Calculated properties

We ran HSE06 hybrid DFT on FeN (Fm-3m) and found that its calculated minimum vertical gap between the valence and conduction bands is 1.26 eV.

We ran HSE06+D3 on Li4Be2P2S (P-3m1) and found that its calculated minimum vertical gap between the valence and conduction bands is 3.50 eV, its mass density is 2.00 g/cm^3 and its formation energy ΔE_cp relative to the most competing phases is 50 meV atom⁻¹.